* NaAgCl2 in P4/mmm, 3/3 superlattice: r2SCAN meta-GGA electron effective mass 0.44 mₑ
* BaCaNCl in R3m: PBE+D3(BJ) electron effective mass 0.74 mₑ
* MgZnSn2Se4 in Pm, 1/1 superlattice: GGA-PBEsol electron effective mass 0.28 mₑ
* RbSnBr3 in Pm-3m: DFT-LDA (remark: doubtful: the gap is so narrow that the bands may be inverted) electron effective mass 0.05 mₑ
* ordered AlSb0.5As0.5 in P-4m2, 1/1 superlattice: PBE+D3(BJ) electron effective mass 0.14 mₑ
* ScYInGaN4 in R3m, 1/1 superlattice: optB88-vdW electron effective mass 0.34 mₑ
* CdZnSeS in Pmm2, 1/1 superlattice: revPBE electron effective mass 0.11 mₑ
* YTaO4 in I-4m2: GGA-PBE (remark: doubtful) electron effective mass 0.50 mₑ
* Cd3ZnTeSSe2 in Pm, 1/1 superlattice: mBJ (remark: doubtful: the cells may differ in a second way, such as a distortion that only some of them made, so their differences needn't come from the stated change) electron effective mass 0.19 mₑ
* wurtzite ZnTe: GGA-PBE electron effective mass 0.08 mₑ [measured: ZnTe (F-43m): electron mass 0.12 m_e (average weighted mass)]
* ScIn2GaN4 in R-3m: optB88-vdW electron effective mass 0.28 mₑ
* Sn2GeSiO8 in Pm: r2SCAN meta-GGA electron effective mass 0.26 mₑ
* SiGeN2O in Cm, 2/2 superlattice: r2SCAN meta-GGA electron effective mass 0.45 mₑ
* Sc4AlInN6 in Pmmm, 1/1 superlattice: DFT-LDA (remark: doubtful) electron effective mass 0.36 mₑ
* PbBr2 in P42/mnm: GGA-PBE (remark: doubtful) electron effective mass 0.33 mₑ
* Rb2NaAuO in P4/mmm: revPBE electron effective mass 0.36 mₑ
* Mg3As2 in Pn-3m: GGA-PBE electron effective mass 0.09 mₑ
* InGaAl2P4 in Pm, 2/2 superlattice: GGA-PBEsol electron effective mass 0.37 mₑ
* orthorhombic CaBr2: DFT-LDA electron effective mass 0.73 mₑ
* CdPbHg2Se4 in P3m1, 1/1 superlattice: GGA-PBE electron effective mass 0.09 mₑ
* LiBiSn2O6 in R3: GGA-PBEsol electron effective mass 0.96 mₑ
* CuGaSeS in P-4, 2/2 superlattice: BLYP electron effective mass 0.06 mₑ
* trigonal LiNbO3: RPBE (remark: doubtful) electron effective mass 1.42 mₑ
* MgGeP2 in I-42d: GGA-PBEsol electron effective mass 0.35 mₑ